DD-PBE0 on HSE06 geometries run on B1 magnesium oxide, Os on the Mg site (Os_Mg), charge +1, spin 1/2, about D4h symmetry, nucleus: Os with 6 O at 2.07 to 2.14 Å, part of the defect and with the most spin (remark: transition-metal guests' couplings missed their lab check; much of the isotropic part may be the PAW potential's error; the PAW potential made test molecules' isotropic parts too large; the orbital term is left out, and may be large; the isotropic part lacks core polarization) finished: isotropic ¹⁸⁹Os hyperfine coupling a = -421 MHz